First-principles data

Within a tunnelling model on r2SCAN (VASP, relaxed), the P dopant occupying Si site 4 in plane 1 of an amorphous Ni0.50Si0.50 contact to Si (3 Ni and 3 Si nearest neighbors, sample 2) is found to have a log₁₀ of contact resistivity ρ_c in Ω-cm² of -9.25.
Within a tunnelling model on r2SCAN (VASP, relaxed), substitutional Al on Si site 1 (2 Ti and 4 Si neighbors) in the film of the amorphous Ti0.50Si0.50/Si contact (sample 6) is found to have a log₁₀ of contact resistivity ρ_c in Ω-cm² of -8.82.